Task: estimate the PBEsol+DMFT result for Mn6BSi2 [P-62m].
Answer: largest screened d-shell local moment in the paramagnetic phase 2.506 μB and largest instantaneous d-electron local moment 2.944 μB

Task: estimate the PBEsol+DMFT result for ReMn3Sr4Si4 [I-42m].
Answer: largest screened d-shell local moment in the paramagnetic phase 3.331 μB and largest instantaneous d-electron local moment 3.517 μB

Task: estimate the PBEsol+DMFT result for NiLi2O3 [C2/m].
Answer: largest screened d-shell local moment in the paramagnetic phase 0.000 μB and largest instantaneous d-electron local moment 1.181 μB

Q: What does PBEsol+DMFT give for the neutral Nb vacancy in CoNbGe [F-43m] (supercell size: 48 atoms)?
A: The largest screened d-shell local moment in the paramagnetic phase is 0.276 μB and the largest instantaneous d-electron local moment is 1.723 μB.

Q: What does PBEsol+DMFT give for the neutral Sn vacancy in SnMnSr [P4/nmm] (supercell size: 24 atoms)?
A: The largest screened d-shell local moment in the paramagnetic phase is 4.759 μB and the largest instantaneous d-electron local moment is 4.787 μB.

Task: estimate the PBEsol+DMFT result for SnGaCo [F-43m].
Answer: largest screened d-shell local moment in the paramagnetic phase 0.149 μB and largest instantaneous d-electron local moment 1.337 μB

Q: What does PBEsol+DMFT give for a film with its surfaces parallel to the (001) planes of NbScGe (thickness t ≈ 7 Å (ordered-cell indices))?
A: The largest screened d-shell local moment in the paramagnetic phase is 0.102 μB, the largest instantaneous d-electron local moment is 1.712 μB and the ratio of the quasiparticle effective mass to the band mass is 1.039.

Q: What does PBEsol+DMFT give for Mg3HfTiMnN6 [C2]?
A: The largest screened d-shell local moment in the paramagnetic phase is 3.013 μB and the largest instantaneous d-electron local moment is 3.253 μB.